Simulation summary

ε-Ag₃Sn, +4.5% (010) biaxial strain
functional: PBEsol
remark: doubtful
strain energy Es: 31.38 meV/atom

In₃GaAl₂N₆ (P3m1), +1.5% biaxial strain in (101̄0), no Poisson relaxation
functional: PET-OMat-S (machine-learned potential)
strain energy Es: 6.449 meV/atom
average in-plane stress (tensile positive): 4.928 GPa

W2MoO9 (Cmmm), +3.6% biaxial strain in the (001) plane, other dimensions held
functional: PBE
strain energy Es: 50.37 meV/atom
average in-plane stress (tensile positive): 13.67 GPa

Hg₂SSe (P3m1), uniaxially strained by +2% along [0001]
functional: vdW-DF
strain energy Es: 1.861 meV/atom
uniaxial stress σ (positive in tension): 1.016 GPa

GeSi3 (Pmn21), -1.5% biaxial strain in the (001) plane
functional: LDA
strain energy Es: 4.978 meV/atom
average in-plane stress (tensile positive): -2.702 GPa

GeSi₂N₄ (Imma), -0.8% (001) biaxial strain
functional: SevenNet-l3i5 (machine-learned potential)
strain energy Es: 1.912 meV/atom
average in-plane stress (tensile positive): -4.259 GPa

Al2O3 (Pna21), +1.2% biaxial strain in the (010) plane
functional: rigid-ion Morse (force field)
strain energy Es: 3.199 meV/atom
average in-plane stress (tensile positive): 4.885 GPa

zinc-blende CdTe, -1% (001) biaxial strain
functional: SevenNet-0 (machine-learned potential)
strain energy Es: 0.690 meV/atom
average in-plane stress (tensile positive): -0.306 GPa

Sc₃In₂N₅ (I4/mmm), +1% (001) biaxial strain
functional: r2SCAN+D3(BJ)
strain energy Es: 2.774 meV/atom
average in-plane stress (tensile positive): 3.696 GPa

HfZrO4 (Pc), -0.8% uniaxial strain along [001]
functional: SevenNet-0 (machine-learned potential)
strain energy Es: 0.613 meV/atom
uniaxial stress σ (positive in tension): -2.137 GPa

GeSi₄C₅ (I4̄m2), +0.8% (001) biaxial strain
functional: GFN1-xTB (tight binding)
strain energy Es: 1.521 meV/atom
average in-plane stress (tensile positive): 2.643 GPa

Cd₂HgS₃ (Imm2), -2.25% biaxial strain in (001), no Poisson relaxation
functional: Stillinger-Weber (force field)
strain energy Es: 11.90 meV/atom
average in-plane stress (tensile positive): -3.544 GPa

LaPd₂As₂ (I4/mmm), -1% (001) biaxial strain
functional: PET-OMAD-S (machine-learned potential)
strain energy Es: 1.415 meV/atom
average in-plane stress (tensile positive): -1.159 GPa

In2SeS, sheet, +3% biaxial strain in its plane
functional: CHGNet 0.3.0 (machine-learned potential)
strain energy Es: 5.569 meV/atom
mean normal membrane stress (tension positive): 0.764 N/m

CoNiSi₂ (Pmc2₁), -2.4% (001) biaxial strain
functional: GFN1-xTB (tight binding)
strain energy Es: 6.912 meV/atom
average in-plane stress (tensile positive): -3.559 GPa

Mg₃Hg₃Se₅S (Cm), +0.5% (001) biaxial strain
functional: PET-OMat-S (machine-learned potential)
strain energy Es: 0.344 meV/atom
average in-plane stress (tensile positive): 0.395 GPa

Sc₆InN₇ (Immm), sheared by +6.75% between the [100] and [001] axes
functional: PET-MAD-S 1.6 (machine-learned potential)
strain energy Es: 21.39 meV/atom
shear stress: 9.005 GPa

NbFeSb (F4̄3m), sheared by +6.75% between the [001] and [110] axes
functional: r2SCAN
strain energy Es: 17.84 meV/atom
shear stress: 4.887 GPa

In2AlAsSb2 (P3m1), +1% biaxial strain in the (0001) plane
functional: PBEsol
strain energy Es: 1.929 meV/atom
average in-plane stress (tensile positive): 0.995 GPa

BaSr₂Sn₃O₉ (P4/mmm), +1.6% (001) biaxial strain
functional: rigid-ion Morse (force field)
strain energy Es: 6.448 meV/atom
average in-plane stress (tensile positive): 4.574 GPa

Fe₂CoPt₅Ni₂ (P4mm), -1% (100) biaxial strain
functional: PET-OMat-S (machine-learned potential)
strain energy Es: 1.259 meV/atom
average in-plane stress (tensile positive): -1.844 GPa

WMoO6 (I4/mmm), -0.75% biaxial strain in the (100) plane
functional: SevenNet-l3i5 (machine-learned potential)
strain energy Es: 1.970 meV/atom
average in-plane stress (tensile positive): -2.953 GPa

WMoSe₄ (P3̄m1), +1% (0001) biaxial strain
functional: GFN1-xTB (tight binding)
strain energy Es: 2.116 meV/atom
average in-plane stress (tensile positive): 1.726 GPa

In₂GaAlAs₄ (Pm), +2% (001) biaxial strain
functional: SevenNet-0 (machine-learned potential)
strain energy Es: 5.713 meV/atom
average in-plane stress (tensile positive): 1.702 GPa